Computed values

Nb3SbS6 [R3m]; r²SCAN+rVV10 (remark: the magnetic order is undecided); total magnetic moment per atom 0.01 μ_B/atom
AuRuF7 [P21/c]; HSE06+D3; total magnetic moment per atom 0.00 μ_B/atom
CoSnWO6 [P-31c]; r²SCAN+U+rVV10 (remark: the magnetic order is undecided); total magnetic moment per atom 0.33 μ_B/atom
Ag3RuCl6 [R3]; r²SCAN+rVV10; total magnetic moment per atom 0.00 μ_B/atom
SiB2P4 [I-4]; r²SCAN+rVV10; total magnetic moment per atom 0.00 μ_B/atom
CuCo2O3 [P63mc]; r²SCAN+U; total magnetic moment per atom 0.00 μ_B/atom
SrLa4Ge2BiO [I4/mcm]; r²SCAN; total magnetic moment per atom 0.00 μ_B/atom
CuTaF8 [Immm]; r²SCAN+rVV10; total magnetic moment per atom 0.00 μ_B/atom
Ti3PtP2 [Pm]; r²SCAN+rVV10 (remark: the magnetic order is undecided); total magnetic moment per atom 0.00 μ_B/atom
Cu2V2O7 [Fdd2]; r²SCANh; total magnetic moment per atom 0.00 μ_B/atom
ErH2(BH4) [P21/m]; r²SCAN+rVV10 (remark: 4f moments left out); total magnetic moment per atom 0.00 μ_B/atom
tetragonal diarsenic pentoxide; r²SCAN; total magnetic moment per atom 0.00 μ_B/atom
Zr5Co3C [P4/mmm]; r²SCAN (remark: the magnetic order is undecided); total magnetic moment per atom 0.00 μ_B/atom
HfMnCoAl [P4/nmm]; r²SCAN; total magnetic moment per atom 0.42 μ_B/atom
Ti3OsReO10 [P-421m]; r²SCAN+U; total magnetic moment per atom 0.00 μ_B/atom
Sr4O3 [Cmmm]; r²SCAN; total magnetic moment per atom 0.00 μ_B/atom
Sr2LaSi [Pnma]; r²SCAN; total magnetic moment per atom 0.00 μ_B/atom
GdO2 [C2/m]; HSE06; total magnetic moment per atom 0.00 μ_B/atom
TiTa2Co9 [P-3m1]; r²SCAN; total magnetic moment per atom 0.54 μ_B/atom
NiZrN2 [R-3m]; r²SCAN; total magnetic moment per atom 0.00 μ_B/atom
HfTa2N4H2 [P-3m1]; r²SCAN; total magnetic moment per atom 0.00 μ_B/atom
TiReO4 [I41md]; r²SCAN; total magnetic moment per atom 0.00 μ_B/atom
Ni2Au [Immm]; r²SCAN (remark: the magnetic order is undecided); total magnetic moment per atom 0.00 μ_B/atom
Pt2Se [P-1]; r²SCAN+rVV10; total magnetic moment per atom 0.00 μ_B/atom